DFT results

## tetragonal Ag2MgGeTe4 (space group I-4, No. 82)
r2SCAN results
density: 5.35 g/cm³
energy above competing phases: 4 meV/atom
cohesive energy: 2.88 eV/atom

## Tm4NiHg (space group F-43m)
r2SCAN results
density: 10.91 g/cm³
energy above competing phases: 5 meV/atom
states at Fermi level: 0.81 per eV per atom

## tetragonal Pd2InO4 (space group I4_1/a, No. 88)
r2SCAN results
density: 8.19 g/cm³
energy above competing phases: 32 meV/atom
cohesive energy: 4.15 eV/atom
states at Fermi level: 0.19 per eV per atom

## tetragonal Al2SiS (space group I-42d, No. 122)
r2SCAN results
density: 2.19 g/cm³
energy above competing phases: 77 meV/atom
cohesive energy: 4.14 eV/atom

## hexagonal Ga4Te3S (space group P6_3mc, No. 186)
r2SCAN+rVV10 results
density: 5.12 g/cm³
energy above competing phases: 58 meV/atom
cohesive energy: 3.29 eV/atom

## In2Sn3Bi2 (space group Pnnm)
r2SCAN+rVV10 results
density: 8.33 g/cm³
energy above competing phases: 138 meV/atom
cohesive energy: 2.85 eV/atom
states at Fermi level: 0.44 per eV per atom

## orthorhombic Sr3Ag (space group Pnma, No. 62)
r2SCAN results
density: 3.58 g/cm³
energy above competing phases: 0 meV/atom
cohesive energy: 2.21 eV/atom
states at Fermi level: 0.81 per eV per atom

## hexagonal LuCuGe (space group P-6m2, No. 187)
r2SCAN results
density: 9.62 g/cm³
energy above competing phases: 62 meV/atom
cohesive energy: 4.68 eV/atom
states at Fermi level: 0.40 per eV per atom

## orthorhombic Y2ZrO5 (space group Cmc2_1, No. 36)
r2SCAN results
density: 4.63 g/cm³
energy above competing phases: 49 meV/atom
cohesive energy: 7.30 eV/atom

## orthorhombic CsAgZrTe3 (space group Cmcm, No. 63)
r2SCAN+rVV10 results
density: 5.98 g/cm³
energy above competing phases: 29 meV/atom
cohesive energy: 3.85 eV/atom

## rhombohedral La4Te3S (space group R-3m, No. 166)
r2SCAN+rVV10 results
density: 6.39 g/cm³
energy above competing phases: 16 meV/atom
cohesive energy: 5.40 eV/atom
states at Fermi level: 0.55 per eV per atom

## Ti2Nb2C3 (space group C2/m)
r2SCAN results
density: 6.25 g/cm³
energy above competing phases: 11 meV/atom
cohesive energy: 7.25 eV/atom
states at Fermi level: 0.32 per eV per atom